DFT results

compound	case	functional	remark	smallest bond length d(Rh–Rh) [angstrom]	longest Rh–Rh bond [angstrom]	bond length between surface Rh and adsorbate Cl [angstrom]
uncovered (111) face of rhodium	surface Rh atom (bonded to 9 Rh, and to Cl of the adsorbate; 0.2 Å above the adsorbate-free surface's top heavy atom; one of 3 alike) beside intact adsorbed InCl3, coverage 1.01 per nm²	r2SCAN+rVV10	at best metastable, as a reacted form is lower	2.67	2.78	2.44